{"compound": "In₄Te₃S", "system": "2D sheet", "method": "HSE", "computed VBM–CBM gap [eV]": 1.92}
{"compound": "CsHSe", "space_group": "P2₁/m", "method": "GW (G0W0@r2SCAN)", "computed VBM–CBM gap [eV]": 4.90}
{"compound": "Hf₂TiPt₂NiAl₃", "space_group": "Amm2", "method": "HSE", "computed VBM–CBM gap [eV]": 0.00}
{"compound": "TiTa2Ge2", "space_group": "P4/mbm", "method": "r2SCAN+SOC", "computed VBM–CBM gap [eV]": 0.00}
{"compound": "Y₅PdIn₄", "space_group": "P4/mmm", "system": "(101) surface plane, film thickness 13.8 Å", "method": "HSEsol", "computed VBM–CBM gap [eV]": 0.00}
{"compound": "AgGa₂AsSe₂", "space_group": "I4̄m2", "system": "(100) surface plane, film thickness 10.0 Å", "method": "HSE12", "computed VBM–CBM gap [eV]": 0.32}
{"compound": "Ta2Al", "space_group": "I4/mcm", "system": "(101) surface, 9.9 Å film", "method": "HSE", "computed VBM–CBM gap [eV]": 0.00, "experimental value": "bulk Ta2Al (P42/mnm): band gap = 0 eV (metallic, no gap)"}
{"compound": "CaAuInGa", "space_group": "C2/m", "system": "(100) surface plane, film thickness 10.4 Å", "method": "GGA-PBEsol", "computed VBM–CBM gap [eV]": 0.00}
{"compound": "Mg2Zn3S5", "space_group": "I-4m2", "system": "(100) surface, 3.9 Å film", "method": "HISS", "computed VBM–CBM gap [eV]": 4.61}
{"compound": "AgAl₃", "space_group": "P4/nmm", "method": "r2SCAN+D4", "computed VBM–CBM gap [eV]": 0.00}
{"compound": "KAuCdS₂", "space_group": "P2/c", "method": "GGA-PBEsol", "computed VBM–CBM gap [eV]": 1.94}
{"compound": "La₄CSe₃", "space_group": "P2/c", "system": "(010) surface plane, film thickness 8.4 Å", "method": "HSE", "computed VBM–CBM gap [eV]": 0.00}
{"compound": "Zr₃C", "space_group": "R3̄m", "system": "(112̄0) surface plane, film thickness 9.7 Å", "method": "HSE", "computed VBM–CBM gap [eV]": 0.00}
{"compound": "Y3PSb2", "space_group": "C2/m", "method": "GGA-PBEsol", "computed VBM–CBM gap [eV]": 0.00}
{"compound": "RhAsS", "space_group": "P2₁3", "system": "(110) surface plane, film thickness 4.1 Å", "method": "HSE", "computed VBM–CBM gap [eV]": 0.65, "experimental value": "bulk RhAsS (phase not stated): band gap = 1.2 eV"}
{"compound": "CaLaAsSe", "space_group": "R3m", "system": "(11-20) surface, 8.6 Å film", "method": "HISS", "computed VBM–CBM gap [eV]": 1.69}